Cr$_3$V$_3$Ge$_2$ (#155) / r²SCAN (remark: doubtful: it includes the strain energy of another functional's geometry) / energy of formation: -0.20 eV per atom
Ba$_2$CN$_2$Cl$_2$ (#12), same cell size and shape as Eu$_2$CN$_2$Cl$_2$ / GGA-PBEsol / theoretical band gap: 3.91 eV